* Ga2Al4As3Sb3 (No. 8), (100) in-plane biaxial strain of +1.5%: DFT (PBEsol) longest Sb–X distance (X = first-shell neighbor) 2.687 Å, strain along the (100) plane normal -1.511 %
* Cs3MgFe2F9 (No. 194): r2SCAN meta-GGA maximum site-projected spin moment 3.700 Bohr magnetons
* ordered LiTa0.5Nb0.5O3 (No. 146), (0001) in-plane biaxial strain of +2%: SevenNet-l3i5+D3(BJ) (machine-learned potential) energy relative to the unstrained structure 5.472 meV/atom, average in-plane normal stress (+ tensile, − compressive) 4.035 GPa
* ordered Ta1.5Nb1.5C2 (No. 156): DFT-LDA cell volume per atom 12.8 Å³/atom